At the r²SCAN level, Nb3ZrTa8 (C2/m, monoclinic) shows a longitudinal sound speed in the polycrystalline material of 4.206 km/s, a polycrystalline transverse sound velocity of 1.843 km/s and a Debye temperature ΘD from the average sound velocity of 234.6 K. At the GGA-PBEsol level, Au6Sn2Bi3Sb (Amm2) shows a longitudinal sound speed in the polycrystalline material of 2.939 km/s, a polycrystalline transverse sound velocity of 1.188 km/s and a Debye temperature ΘD from the average sound velocity of 139.2 K. According to SevenNet-l3i5 (machine-learned potential), Ti4C3N (Pm-3m) has a longitudinal sound speed in the polycrystalline material of 9.738 km/s, a polycrystalline transverse sound velocity of 5.799 km/s and a Debye temperature ΘD from the average sound velocity of 884.0 K. According to GGA-PBEsol, AuV5 (Cmmm, orthorhombic) has a longitudinal sound speed in the polycrystalline material of 5.745 km/s, a polycrystalline transverse sound velocity of 2.877 km/s and a Debye temperature ΘD from the average sound velocity of 403.1 K. According to r²SCAN, SnSi9 (Imm2) has a longitudinal sound speed in the polycrystalline material of 7.730 km/s, a polycrystalline transverse sound velocity of 4.654 km/s and a Debye temperature ΘD from the average sound velocity of 552.5 K. According to GGA-PBEsol, ordered TaSi0.5Ge1.5 (Cm, monoclinic) has a longitudinal sound speed in the polycrystalline material of 5.708 km/s, a polycrystalline transverse sound velocity of 3.563 km/s and a Debye temperature ΘD from the average sound velocity of 468.7 K. At the GGA-PBEsol level, Mo2TaN3 (Amm2, orthorhombic) shows a longitudinal sound speed in the polycrystalline material of 7.499 km/s, a polycrystalline transverse sound velocity of 4.209 km/s and a Debye temperature ΘD from the average sound velocity of 644.1 K. According to LDA, AlIrMnTa (F-43m, cubic) has a longitudinal sound speed in the polycrystalline material of 5.642 km/s, a polycrystalline transverse sound velocity of 3.072 km/s and a Debye temperature ΘD from the average sound velocity of 427.8 K. According to GGA-PBEsol, ordered Ca2N2Se0.5S0.5 (C2, monoclinic) has a longitudinal sound speed in the polycrystalline material of 5.316 km/s, a polycrystalline transverse sound velocity of 2.887 km/s and a Debye temperature ΘD from the average sound velocity of 370.0 K. According to r²SCAN, ordered Mo0.75W0.25C (Cm, monoclinic) has a longitudinal sound speed in the polycrystalline material of 5.579 km/s, a polycrystalline transverse sound velocity of 2.940 km/s and a Debye temperature ΘD from the average sound velocity of 436.6 K. At the GGA-PBEsol level, ordered MgLaAgSi0.5Ge1.5 (C2, monoclinic) shows a longitudinal sound speed in the polycrystalline material of 4.445 km/s, a polycrystalline transverse sound velocity of 2.373 km/s and a Debye temperature ΘD from the average sound velocity of 287.9 K. At the r²SCAN level, ordered AlP0.8As0.2 (Imm2, orthorhombic) shows a longitudinal sound speed in the polycrystalline material of 7.671 km/s, a polycrystalline transverse sound velocity of 4.380 km/s and a Debye temperature ΘD from the average sound velocity of 525.9 K.